Computed values

compound, functional, remark, "adsorption energy from the isolated gas-phase atom, surface-incorporated or rearranged configuration [eV]"
a single Ir adatom at a B step (with a triangular microfacet) of Pd(111), PBEsol, "the same calculation in r2SCAN+rVV10 missed its lab check on metal adatoms; the program warned about an electronic state; one such structure, met by chance", -7.195
single adatom of Ti at a step of type A (square microfacet) on Al(111), r²SCAN+rVV10, "this method missed its lab check on metal adatoms; one such structure, met by chance", -5.020